First-principles data

Within DFT-r2SCAN, Ba3 Si3 Zn1 (space group No. 44) is found to have a width of hyperbolic range of 0.05 eV and a mean interband ε2 from 800 to 2500 nm of 14.

Within DFT-r2SCAN, Au2 Pd3 Y1 (space group No. 65) is found to have a states at Fermi level with spin-orbit coupling of 0.30 per eV per atom.